DFT results

K2Li4BiSb (space group Pmm2) by hybrid DFT (HSE06) → density 3.205 g/cm³, mean distance to the nearest neighbour 2.976 Å, lattice constant a 4.803 Å, lattice constant b 7.137 Å, lattice constant c 6.600 Å, mean distance from the Bi site to its 6 nearest neighbours 2.849 Å
LaHfNbO₆ (space group P3̄1c, no. 163), -0.5% (0001) biaxial strain by DFT (r2SCAN) → static dielectric constant 28.4
PoSe₂ (space group C2/m, no. 12) by rVV10 → volume 30.3 Å³/atom
Ge₃SeTe₂ (space group P3m1, no. 156), +1.2% (0001) biaxial strain by hybrid DFT (HSE06) → volume 26.3 Å³/atom
LiSr2AsO (space group P4/mmm) by DFT (LDA) → volume 20.0 Å³/atom
CaYPtGa (space group Amm2) by r2SCAN-L → density of states within about 0.2 eV of the Fermi level 0.769 states/eV per atom, mean Fermi velocity 3.223 10⁵ m/s
CaLa2Mg (space group P4/mmm), on the lattice of CaLa2Zn by WC → density of states within about 0.2 eV of the Fermi level 1.011 states/eV per atom, mean Fermi velocity 2.713 10⁵ m/s
YSH (space group P6₃/mmc, no. 194), -1% (112̄0) biaxial strain by hybrid DFT (HSE06) → lowest optical phonon at the zone centre (negative if imaginary) 129.9 cm⁻¹